DFT results

## substitutional S (on Ti) at the (131) twin interface in Strukturbericht C54 TiSi2, solute density 1.37 per nm², axis labels chosen so that a < b < c
r²SCAN results
smallest distance between an sulfur atom and any titanium atom: 2.37 Å
smallest distance between an sulfur atom and any silicon atom: 2.39 Å
Bader-analysis charge state of the sulfur solute (negative = electrons gained): -1.17 e
GB expansion along the plane normal, referenced to the clean GB: 0.04 Å